First-principles data

[DFT (PBEsol)] Ag3In, (111) thin film, approximately 10 Å thick: lattice parameter a = 5.847 Å, ⟨dNN⟩ = 2.899 Å, thickness d from the bottommost to the topmost atom = 7.666 Å